Computed values

CoSi2 (space group I4/mcm) by r²SCAN → heat of formation -0.21 eV/atom; vs experiment: CoSi2 (Fm-3m): formation enthalpy = -103 kJ/mol, or -0.357 eV/atom
Cs₂NaLiMn₂Te₄ (space group C222, #21) by HSE06 (remark: not the ground state) → heat of formation -1.05 eV/atom
H2Mg2O3 (space group P-3m1) by vdW-DF-cx → heat of formation -2.15 eV/atom
Sc2Te (space group P-3m1) by r²SCAN → heat of formation -0.72 eV/atom
ScTiO (space group P4/nmm, #129) by PBEsol → heat of formation -2.05 eV/atom
Pb₅S₂Se₃ (space group I4/mmm, #139) by HSE06 → heat of formation -0.59 eV/atom
SnGeO₄ (space group Cmmm, #65) by HSE06 → heat of formation -1.69 eV/atom
Sr2LaYAg2Se6 (space group Cm) by SevenNet-l3i5 (machine-learned potential) → heat of formation -1.53 eV/atom
MgCdSeS (space group P1, #1) by r²SCAN → heat of formation -1.12 eV/atom
Ge₇Si (space group R3m, #160) by r2SCAN+SOC → heat of formation 0.01 eV/atom
β-YDS (space group C2/m, #12) by r2SCAN+D3(BJ)-ATM → heat of formation -3.54 eV/atom
K2PtS2 (space group Cmc21) by PBEsol → heat of formation -0.96 eV/atom
CdInAsS (space group R3m, #160) by HSE06 → heat of formation -0.55 eV/atom
HfSiC₂ (space group P6₃mc, #186) by MS2 (remark: doubtful: it includes the strain energy of another functional's geometry) → heat of formation 0.01 eV/atom
InGa₅PSb₅ (space group P3m1, #156) by PBEsol → heat of formation -0.09 eV/atom
Al₅PSb₄ (space group Imm2, #44) by PBEsol → heat of formation -0.18 eV/atom